Calculated properties

Within SevenNet-0 (machine-learned potential), Ga6PAs5 (space group Cm) is found to have a V/N of 23 Å³/atom. Within PET-MAD-S 1.6+D3(BJ) (machine-learned potential), YNbIr2Sb2 (space group Pmn21) is found to have a V/N of 21 Å³/atom. Within MACE-MPA-0 (machine-learned potential), La2Co2BC3 (space group P1) is found to have a V/N of 14 Å³/atom. Within rev-vdW-DF2, TaCl3Br (space group C2/m) is found to have a V/N of 26 Å³/atom.